DFT results

compound, space group, functional, result, expt.
orthorhombic Sr(BrO3)2, Fdd2, DFT-r2SCAN, density 3.90 g/cm³; energy above competing phases 100 meV/atom; cohesive energy 3.11 eV/atom, -
monoclinic Ba3Ni2O4(PO4)2, C2/m, PBE0, density 4.90 g/cm³, -
hexagonal La2Cu2I, P-6m2, DFT-PBE, density 6.33 g/cm³; cohesive energy 3.97 eV/atom; states at Fermi level 0.72 per eV per atom, -
tetragonal LiCrVF6, P4_2nm, DFT-r2SCAN, density 3.73 g/cm³; energy above competing phases -8 meV/atom; cohesive energy 4.80 eV/atom, -
Ti(PO4)F, C2/c, r2SCAN+rVV10, density 3.28 g/cm³; energy above competing phases -19 meV/atom; cohesive energy 5.95 eV/atom, -
monoclinic Fe3SbAs2O12, P2/c, r2SCAN+U, density 5.77 g/cm³; energy above competing phases 29 meV/atom, -
trigonal CrVAsBr2, P-3m1, r2SCAN+rVV10, density 5.22 g/cm³; energy above competing phases 76 meV/atom; cohesive energy 3.80 eV/atom, -
rhombohedral Cr2S3, R3, DFT-r2SCAN, density 3.96 g/cm³; energy above competing phases 65 meV/atom; cohesive energy 4.15 eV/atom, "Cr2S3 (phase not stated): cohesive energy 4.05 eV per atom (heats of formation); Cr2S3 (rhombohedral, R-3): density 3.922 g/cm³ (x-ray)"
hexagonal K3W2Cl9, P6_3/m, DFT-r2SCAN, density 3.65 g/cm³; cohesive energy 3.71 eV/atom, -
orthorhombic CrSeBr, Pmmn, r2SCAN+rVV10, density 4.94 g/cm³; energy above competing phases 9 meV/atom; cohesive energy 3.59 eV/atom, -
ICl3, P-1, r2SCAN+rVV10, density 3.28 g/cm³; energy above competing phases -80 meV/atom; cohesive energy 1.70 eV/atom, "density 3117 kg/m³, or 3.117 g/cm³ (288 K)"
cubic Ba2VH6, Fm-3m, DFT-r2SCAN, density 4.14 g/cm³; energy above competing phases -69 meV/atom; cohesive energy 3.12 eV/atom, -